Y3CuZn2(101) surface [P4/mmm], 13.2 Å film; HSE12 (remark: doubtful: it includes the strain energy of another functional's geometry); surface formation energy 1.4 J m-2
W5Ag2 [C2/m]; PBEsol; frequency of the lowest Γ-point optical mode (negative values denote imaginary frequencies) 51.69 cm^-1
SrMg2Pt [R3m]; HSE06 (remark: doubtful: it includes the strain energy of another functional's geometry); ΔH_f -0.6 eV per atom
Ti4CrGa3 [I4/mmm]; AM05; electronic density of states near the Fermi level (within about 0.2 eV) 0.765 states/eV per atom
CaHgI2(11-20) surface [R-3m], 15.4 Å film; r2SCAN; surface formation energy 0.2 J m-2
YScO3 (yttrium orthoscandate) [Imma], barium on the yttrium site (Ba_Y), 12.5% Ba; PBEsol (remark: doubtful: the moment doesn't fit the electron count, so bands are partly filled on this k-mesh); net spin magnetic moment per cell 0.779 μ_B; largest atomic spin magnetic moment 0.285 μ_B
L10 VRh(101) surface, 6.5 Å film; r2SCAN; surface formation energy 2.5 J m-2
Be2Zn5S4Se3 [R3m], iodine on the selenium site (I_Se) (site 1 of 3), 1 in 9; r²SCAN+rVV10; computed largest energy gap near the Fermi level 2.041 eV; computed energy separation between the highest filled and lowest empty states 0.000 eV